First-principles data

Crystal, Symmetry, Case, Functional, Remark, Result
orthorhombic titanium disilicide, "Cmcm, #63", "vacancy-assisted lanthanum migration, substituting for Si, with an Si vacancy partner, cell setting a < c < b, rich conditions bounded by the elemental phases or by spontaneous vacancy formation, other compounds neglected", r2SCAN, this method missed its lab check; diffusion in real samples may be far faster, "activation energy of diffusion with equilibrium vacancies, Ti-rich -0.24 eV; activation energy of diffusion with equilibrium vacancies, Si-rich 0.47 eV"
cubic RuTi, "Pm-3m, #221", "vacancy-assisted tin migration, substitutional on the Ru site, paired with a Ru vacancy, chemical potentials limited by the elemental phases or spontaneous vacancy formation, competing compounds neglected", RPBE on r2SCAN geometries, the same calculation in r2SCAN missed its lab check; a structure wasn't relaxed in its final electronic state; an upper bound; diffusion in real samples may be far faster, "activation energy of diffusion with equilibrium vacancies, Ru-rich 6.27 eV; activation energy of diffusion with equilibrium vacancies, Ti-rich 4.79 eV"
hexagonal titanium diboride, "P6/mmm, #191", "vacancy-assisted gallium migration, substitutional on the Ti site, paired with a Ti vacancy, chemical potentials limited by the elemental phases or spontaneous vacancy formation, competing compounds neglected", RPBE on r2SCAN geometries, the same calculation in r2SCAN missed its lab check; may not be converged with the cell's size; an upper bound; diffusion in real samples may be far faster, "activation energy of diffusion with equilibrium vacancies, Ti-rich 9.67 eV; activation energy of diffusion with equilibrium vacancies, B-rich 6.56 eV"
cubic niobium(IV) carbide, "Fm-3m, #225", "vacancy-assisted magnesium migration, substitutional on the Nb site, paired with a Nb vacancy, chemical potentials limited by the elemental phases or spontaneous vacancy formation, competing compounds neglected", r2SCAN, this method missed its lab check; diffusion in real samples may be far faster, "activation energy of diffusion with equilibrium vacancies, Nb-rich 8.15 eV; activation energy of diffusion with equilibrium vacancies, C-rich 8.08 eV"
cubic rhodium aluminide, "Pm-3m, #221", "vacancy-assisted yttrium migration, substitutional on the Rh site, paired with a Rh vacancy, chemical potentials limited by the elemental phases or spontaneous vacancy formation, competing compounds neglected", optB86b-vdW on r2SCAN geometries, the same calculation in r2SCAN missed its lab check; may not be converged with the cell's size; an upper bound; diffusion in real samples may be far faster, "activation energy of diffusion with equilibrium vacancies, Rh-rich 4.89 eV; activation energy of diffusion with equilibrium vacancies, Al-rich 3.16 eV"
tetragonal dititanium nitride, "P42/mnm, #136", "vacancy-assisted chromium migration, substitutional on the Ti site, paired with a Ti vacancy, chemical potentials limited by the elemental phases or spontaneous vacancy formation, competing compounds neglected", optB86b-vdW on r2SCAN geometries, the same calculation in r2SCAN missed its lab check; diffusion in real samples may be far faster, "activation energy of diffusion with equilibrium vacancies, Ti-rich 6.29 eV; activation energy of diffusion with equilibrium vacancies, N-rich 4.12 eV"
Ti5Si3, P63/mcm, "K migration by the vacancy mechanism, on Ti's site, paired with a vacancy of Ti, rich limits set by the pure elements or spontaneous vacancies, ignoring other compounds", RPBE on r2SCAN geometries, the same calculation in r2SCAN missed its lab check; diffusion in real samples may be far faster, "activation energy of diffusion with equilibrium vacancies, Ti-rich 4.89 eV; activation energy of diffusion with equilibrium vacancies, Si-rich 3.69 eV"
cubic hafnium monocarbide, "Fm-3m, #225", "vacancy-assisted nickel migration, substitutional on the C site, paired with a C vacancy, chemical potentials limited by the elemental phases or spontaneous vacancy formation, competing compounds neglected", PBEsol on r2SCAN geometries, the same calculation in r2SCAN missed its lab check; diffusion in real samples may be far faster, "activation energy of diffusion with equilibrium vacancies, Hf-rich 2.83 eV; activation energy of diffusion with equilibrium vacancies, C-rich 4.05 eV"
trigonal tungsten semicarbide, "P-31m, #162", "vacancy-assisted lithium migration, substitutional on the W site, paired with a W vacancy, chemical potentials limited by the elemental phases or spontaneous vacancy formation, competing compounds neglected", RPBE on r2SCAN geometries, the same calculation in r2SCAN missed its lab check; diffusion in real samples may be far faster, "activation energy of diffusion with equilibrium vacancies, W-rich 4.35 eV; activation energy of diffusion with equilibrium vacancies, C-rich 4.30 eV"
orthorhombic titanium monosilicide, "Pnma, #62", "vacancy-assisted lithium migration, substituting for Si, with an Si vacancy partner, cell setting b < c < a, rich conditions bounded by the elemental phases or by spontaneous vacancy formation, other compounds neglected", optB86b-vdW on r2SCAN geometries, the same calculation in r2SCAN missed its lab check; diffusion in real samples may be far faster, "activation energy of diffusion with equilibrium vacancies, Ti-rich 3.59 eV; activation energy of diffusion with equilibrium vacancies, Si-rich 5.14 eV"
cubic cobalt disilicide, "Fm-3m, #225", "vacancy-assisted lanthanum migration, substitutional on the Si site, paired with a Si vacancy, chemical potentials limited by the elemental phases or spontaneous vacancy formation, competing compounds neglected", PBEsol on r2SCAN geometries, the same calculation in r2SCAN missed its lab check; a structure wasn't relaxed in its final electronic state; an upper bound; diffusion in real samples may be far faster, "activation energy of diffusion with equilibrium vacancies, Co-rich 1.32 eV; activation energy of diffusion with equilibrium vacancies, Si-rich 2.19 eV"
TaC, Fm-3m, "Bi migration by the vacancy mechanism, on Ta's site, paired with a vacancy of Ta, rich limits set by the pure elements or spontaneous vacancies, ignoring other compounds", RPBE on r2SCAN geometries, the same calculation in r2SCAN missed its lab check; a saddle isn't fully relaxed; diffusion in real samples may be far faster, "activation energy of diffusion with equilibrium vacancies, Ta-rich 7.12 eV; activation energy of diffusion with equilibrium vacancies, C-rich 6.70 eV"
cubic wolfram, "Im-3m, #229", "vacancy-assisted beryllium migration, on the W sublattice, in a pair with one W vacancy", RPBE on r2SCAN geometries, the same calculation in r2SCAN missed its lab check on differences between solutes, Q with thermal equilibrium vacancies 4.87 eV; activation energy of diffusion at a fixed vacancy concentration 1.63 eV
Ir, Fm-3m, "K migration by the vacancy mechanism, on Ir's site, paired with a vacancy of Ir", PBEsol on r2SCAN geometries, the same calculation in r2SCAN missed its lab check on differences between solutes, Q with thermal equilibrium vacancies 3.82 eV; activation energy of diffusion at a fixed vacancy concentration 1.98 eV
TiN, Fm-3m, "Rh migration by the vacancy mechanism, on N's site, paired with a vacancy of N, rich limits set by the pure elements or spontaneous vacancies, ignoring other compounds", RPBE on r2SCAN geometries, the same calculation in r2SCAN missed its lab check; diffusion in real samples may be far faster, "activation energy of diffusion with equilibrium vacancies, Ti-rich 2.94 eV; activation energy of diffusion with equilibrium vacancies, N-rich 4.71 eV"
Ni2Si, Pnma, "Sc migration by the vacancy mechanism, on Ni's site, paired with a vacancy of Ni, axes b < a < c, rich limits set by the pure elements or spontaneous vacancies, ignoring other compounds", r2SCAN, this method missed its lab check; diffusion in real samples may be far faster, "activation energy of diffusion with equilibrium vacancies, Ni-rich 2.72 eV; activation energy of diffusion with equilibrium vacancies, Si-rich 1.93 eV"
hexagonal molybdenum monophosphide, "P-6m2, #187", "vacancy-assisted tungsten migration, substitutional on the Mo site, paired with a Mo vacancy, chemical potentials limited by the elemental phases or spontaneous vacancy formation, competing compounds neglected", RPBE on r2SCAN geometries, the same calculation in r2SCAN missed its lab check; a structure wasn't relaxed in its final electronic state; diffusion in real samples may be far faster, "activation energy of diffusion with equilibrium vacancies, Mo-rich 6.17 eV; activation energy of diffusion with equilibrium vacancies, P-rich 4.91 eV"
ScAl, Pm-3m, "Sc migration by the vacancy mechanism, self-diffusion, rich limits set by the pure elements or spontaneous vacancies, ignoring other compounds", r2SCAN, "this method missed its lab check; the whole cell distorts, so it may depend on the cell's size; an upper bound; diffusion in real samples may be far faster", "activation energy of diffusion with equilibrium vacancies, Sc-rich 2.77 eV; activation energy of diffusion with equilibrium vacancies, Al-rich 1.78 eV"
cubic OsAl, "Pm-3m, #221", "vacancy-assisted iridium migration, substitutional on the Al site, paired with an Al vacancy, chemical potentials limited by the elemental phases or spontaneous vacancy formation, competing compounds neglected", RPBE on r2SCAN geometries, the same calculation in r2SCAN missed its lab check; an upper bound; diffusion in real samples may be far faster, "activation energy of diffusion with equilibrium vacancies, Os-rich 5.29 eV; activation energy of diffusion with equilibrium vacancies, Al-rich 6.01 eV"
cubic ruthenium monosilicide, "Pm-3m, #221", "vacancy-assisted chromium migration, substitutional on the Ru site, paired with a Ru vacancy, chemical potentials limited by the elemental phases or spontaneous vacancy formation, competing compounds neglected", r2SCAN, this method missed its lab check; may not be converged with the cell's size; an upper bound; sensitive to the numerical settings; diffusion in real samples may be far faster, "activation energy of diffusion with equilibrium vacancies, Ru-rich 4.84 eV; activation energy of diffusion with equilibrium vacancies, Si-rich 4.57 eV"
cubic aluminium, "Fm-3m, #225", "vacancy-assisted tungsten migration, on the Al sublattice, in a pair with one Al vacancy", optB86b-vdW on r2SCAN geometries, the same calculation in r2SCAN missed its lab check on differences between solutes, Q with thermal equilibrium vacancies 2.91 eV; activation energy of diffusion at a fixed vacancy concentration 2.38 eV
hexagonal hafnium diboride, "P6/mmm, #191", "vacancy-assisted potassium migration, substitutional on the Hf site, paired with a Hf vacancy, chemical potentials limited by the elemental phases or spontaneous vacancy formation, competing compounds neglected", PBEsol on r2SCAN geometries, the same calculation in r2SCAN missed its lab check; may not be converged with the cell's size; diffusion in real samples may be far faster, "activation energy of diffusion with equilibrium vacancies, Hf-rich 11.10 eV; activation energy of diffusion with equilibrium vacancies, B-rich 7.87 eV"
Ti2AlN, P63/mmc, "Ag migration by the vacancy mechanism, on Al's site, paired with a vacancy of Al", optB86b-vdW on r2SCAN geometries, the same calculation in r2SCAN missed its lab check; diffusion in real samples may be far faster, "E_a for diffusion, equilibrium c_v, vs. bulk Al 3.89 eV"
trigonal Ni2Al3, "P-3m1, #164", "vacancy-assisted titanium migration, substitutional on the Al site, paired with an Al vacancy, chemical potentials limited by the elemental phases or spontaneous vacancy formation, competing compounds neglected", PBEsol on r2SCAN geometries, the same calculation in r2SCAN missed its lab check; an upper bound; diffusion in real samples may be far faster, "activation energy of diffusion with equilibrium vacancies, Ni-rich 2.65 eV; activation energy of diffusion with equilibrium vacancies, Al-rich 3.69 eV"
cubic gold, "Fm-3m, #225", "vacancy-assisted silicon migration, on the Au sublattice, in a pair with one Au vacancy", r2SCAN, this method missed its lab check on differences between solutes, Q with thermal equilibrium vacancies 0.23 eV; activation energy of diffusion at a fixed vacancy concentration -0.20 eV
Ta2C, P-3m1, "Rh migration by the vacancy mechanism, on Ta's site, paired with a vacancy of Ta, rich limits set by the pure elements or spontaneous vacancies, ignoring other compounds", PBEsol on r2SCAN geometries, the same calculation in r2SCAN missed its lab check; diffusion in real samples may be far faster, "activation energy of diffusion with equilibrium vacancies, Ta-rich 8.36 eV; activation energy of diffusion with equilibrium vacancies, C-rich 7.36 eV"
cubic titanium monocarbide, "Fm-3m, #225", "vacancy-assisted osmium migration, substitutional on the Ti site, paired with a Ti vacancy, chemical potentials limited by the elemental phases or spontaneous vacancy formation, competing compounds neglected", optB86b-vdW on r2SCAN geometries, the same calculation in r2SCAN missed its lab check; a lower path may be missing; diffusion in real samples may be far faster, "activation energy of diffusion with equilibrium vacancies, Ti-rich 10.82 eV; activation energy of diffusion with equilibrium vacancies, C-rich 9.96 eV"
Ti3SiC2, P63/mmc, "Sb migration by the vacancy mechanism, on Si's site, paired with a vacancy of Si", r2SCAN, this method missed its lab check; diffusion in real samples may be far faster, "E_a for diffusion, equilibrium c_v, vs. bulk Si 2.65 eV"
WC, P-6m2, "Os migration by the vacancy mechanism, on W's site, paired with a vacancy of W, rich limits set by the pure elements or spontaneous vacancies, ignoring other compounds", r2SCAN, this method missed its lab check; diffusion in real samples may be far faster, "activation energy of diffusion with equilibrium vacancies, W-rich 10.48 eV; activation energy of diffusion with equilibrium vacancies, C-rich 10.02 eV"
Ru, P63/mmc, "Sc migration by the vacancy mechanism, on Ru's site, paired with a vacancy of Ru", RPBE on r2SCAN geometries, the same calculation in r2SCAN missed its lab check on differences between solutes, Q with thermal equilibrium vacancies 4.34 eV; activation energy of diffusion at a fixed vacancy concentration 1.69 eV
Ru2Al3, I4/mmm, "Zn migration by the vacancy mechanism, on Ru's site, paired with a vacancy of Ru, rich limits set by the pure elements or spontaneous vacancies, ignoring other compounds", RPBE on r2SCAN geometries, the same calculation in r2SCAN missed its lab check; an upper bound; diffusion in real samples may be far faster, "activation energy of diffusion with equilibrium vacancies, Ru-rich 5.03 eV; activation energy of diffusion with equilibrium vacancies, Al-rich 3.35 eV"
Nb2N, P-31m, "Mn migration by the vacancy mechanism, on Nb's site, paired with a vacancy of Nb, rich limits set by the pure elements or spontaneous vacancies, ignoring other compounds", RPBE on r2SCAN geometries, the same calculation in r2SCAN missed its lab check; diffusion in real samples may be far faster, "activation energy of diffusion with equilibrium vacancies, Nb-rich 5.10 eV; activation energy of diffusion with equilibrium vacancies, N-rich 3.88 eV"